First-principles data

Within DFT (r2SCAN), BaNdO4B (R32, No. 155) is found to have a max. k_t² of 6.2 %, a largest d33 over all crystal orientations of 16.8 pC/N, a maximum longitudinal piezoelectric stress coefficient of 1.56 C m⁻², a max. clamped-film piezoelectric constant e31,f of 2.16 C m⁻², a highest longitudinal piezoelectric g constant of 56.2 mV m/N and a (e31,f²/ε)_max of 17.7 GPa. Within DFT (r2SCAN), KCaIrH6 (F-43m) is found to have a max. k_t² of 7.9 %, a largest d33 over all crystal orientations of 17.6 pC/N, a maximum longitudinal piezoelectric stress coefficient of 0.69 C m⁻², a max. clamped-film piezoelectric constant e31,f of 0.74 C m⁻², a highest longitudinal piezoelectric g constant of 173.9 mV m/N and a (e31,f²/ε)_max of 5.9 GPa. Cs3Ta3O12B2 (P31m, No. 157) was studied in DFT (r2SCAN), where its max. k_t² equals 60.2 %, its largest d33 over all crystal orientations equals 72.5 pC/N, its maximum longitudinal piezoelectric stress coefficient equals 4.54 C m⁻², its max. clamped-film piezoelectric constant e31,f equals 4.05 C m⁻², its highest longitudinal piezoelectric g constant equals 150.1 mV m/N and its (e31,f²/ε)_max equals 43.2 GPa. Na2CuSbBr6 (R3) was studied in r2SCAN+rVV10, where its max. k_t² equals 3.1 %, its largest d33 over all crystal orientations equals 15.4 pC/N, its maximum longitudinal piezoelectric stress coefficient equals 0.23 C m⁻², its highest longitudinal piezoelectric g constant equals 210.0 mV m/N, its piezoelectric d coefficient for hydrostatic loading equals 6.0 pC/N and its max. piezoelectric shear coefficient d_shear equals 18.8 pC/N. AlLiSiSe4 (I222, No. 23) was studied in r2SCAN+rVV10, where its max. k_t² equals 0.9 %, its largest d33 over all crystal orientations equals 7.0 pC/N, its maximum longitudinal piezoelectric stress coefficient equals 0.13 C m⁻², its highest longitudinal piezoelectric g constant equals 114.4 mV m/N, its piezoelectric d coefficient for hydrostatic loading equals 0.0 pC/N and its max. piezoelectric shear coefficient d_shear equals 27.3 pC/N. Within r2SCAN+rVV10, dicesium trisulfide (Cmc2_1, No. 36) is found to have a max. k_t² of 0.7 %, a largest d33 over all crystal orientations of 7.9 pC/N, a maximum longitudinal piezoelectric stress coefficient of 0.09 C m⁻², a max. clamped-film piezoelectric constant e31,f of 0.17 C m⁻², a highest longitudinal piezoelectric g constant of 142.3 mV m/N and a (e31,f²/ε)_max of 0.5 GPa. zinc iodate (P2_1, No. 4) was studied in DFT (r2SCAN), where its max. k_t² equals 39.9 %, its largest d33 over all crystal orientations equals 43.8 pC/N, its maximum longitudinal piezoelectric stress coefficient equals 1.32 C m⁻², its max. clamped-film piezoelectric constant e31,f equals 0.36 C m⁻², its highest longitudinal piezoelectric g constant equals 435.8 mV m/N and its (e31,f²/ε)_max equals 1.3 GPa. Within DFT (r2SCAN), MoK3O3F3 (R3, No. 146) is found to have a max. k_t² of 11.7 %, a largest d33 over all crystal orientations of 19.0 pC/N, a maximum longitudinal piezoelectric stress coefficient of 0.57 C m⁻², a max. clamped-film piezoelectric constant e31,f of 0.28 C m⁻², a highest longitudinal piezoelectric g constant of 275.9 mV m/N and a (e31,f²/ε)_max of 1.2 GPa. ferroelectric sodium nitrite was studied in DFT (r2SCAN), where its max. k_t² equals 1.1 %, its largest d33 over all crystal orientations equals 9.0 pC/N, its maximum longitudinal piezoelectric stress coefficient equals 0.11 C m⁻², its highest longitudinal piezoelectric g constant equals 251.0 mV m/N, its piezoelectric d coefficient for hydrostatic loading equals 1.9 pC/N and its max. piezoelectric shear coefficient d_shear equals 22.1 pC/N. Within DFT (r2SCAN), Cr2BiNaO8 (I-4m2, No. 119) is found to have a max. k_t² of 0.8 %, a largest d33 over all crystal orientations of 9.0 pC/N, a maximum longitudinal piezoelectric stress coefficient of 0.59 C m⁻², a max. clamped-film piezoelectric constant e31,f of 0.73 C m⁻², a highest longitudinal piezoelectric g constant of 27.8 mV m/N and a (e31,f²/ε)_max of 1.8 GPa. Within DFT (r2SCAN), BiLaSb2O8 (C2, No. 5) is found to have a max. k_t² of 6.4 %, a largest d33 over all crystal orientations of 14.0 pC/N, a maximum longitudinal piezoelectric stress coefficient of 1.42 C m⁻², a max. clamped-film piezoelectric constant e31,f of 1.51 C m⁻², a highest longitudinal piezoelectric g constant of 71.0 mV m/N and a (e31,f²/ε)_max of 10.7 GPa.